Simulation summary

We ran r2SCAN+rVV10 on triclinic Sc4Al4O11 (P1, #1) and found that its total magnetic moment per atom is 0.00 μB per atom.